Calculated properties

## AlN in P63mc, interstitial H at the perfect basal screw dislocation, Burgers vector 1/3⟨11-20⟩, line along ⟨11-20⟩, core structure: shuffle set, in the middle of a six-membered ring, one defect per 12.4 Å of line
r²SCAN results
remark: not checked against measurements
(+1/-1) transition level above the bulk valence band maximum for the defect at the dislocation core: 3.07 eV
charge transition level ε(+1/-1) in the bulk, relative to the VBM: 2.63 eV